Computed values

Crystal & Space group & System & Theory & Remark & Result \\
\hline
CuIrS2 & C2/m & - & PET-OMAD-S (machine-learned potential) & - & E_form -0.30 eV atom⁻¹ \\
Pt7Ga2Sn & I4/mmm & - & PET-MAD-S 1.6 (machine-learned potential) & - & compression modulus 180 GPa \\
hexagonal triiron silicide & P63/mmc, hexagonal & (0001) face, 6.1 Å film & r2SCAN meta-GGA & doubtful & orbital magnetic moment of the most magnetic element 0.049 Bohr magnetons \\
VSn & I4/mmm & (110) surface, 9.0 Å film & BEEF-vdW & - & work function φ 4.54 eV \\
tetragonal La1 O2 Sb1 Y1 & I4mm, tetragonal & - & r2SCAN meta-GGA & - & lattice parameter along the a axis 3.941 angstrom; unit-cell parameter c 13.71 angstrom \\
angelellite (Fe4As2O11) & - & substitutional tin impurity at the iron site (Sn_Fe) (site 2 of 2), 1 in 8 & Hartree-Fock & not the ground state; doubtful: the run may have ended in a false, metastable or unconverged electronic or spin state & largest on-site spin moment 4.564 Bohr magnetons \\
Al2 Co1 Ni2 & - & (10-11) film, about 9 Å thick (on the ordered crystal's own axes) & HSE12s & doubtful & work function φ 3.97 eV \\
cubic Au1 In1 Zr1 & F-43m, cubic & (110) face, 11.3 Å film & r2SCAN meta-GGA & - & work function φ 4.13 eV \\